Calculated properties

| compound | space group | case | method | Stokes shift of the Ce³⁺ emission [eV] |
|---|---|---|---|---|
| orthorhombic LaScO3 | Pnma | - | r2SCAN+U ΔSCF | 0.54 |
| AlCa₂F₇ | No. 62 | - | PBEsol ΔSCF | 0.12 |
| AlSrSiN₃ | No. 4 | - | r2SCAN+U ΔSCF | 0.36 |
| Ca2AlO3Br | P4/nmm | site: Ca2 | r2SCAN+U ΔSCF | 0.15 |